Simulation summary

With DFT-LDA, we obtain for AgLiPd₂Ti₂ in Amm2 a cell volume per atom of 14.7 Å³ per atom.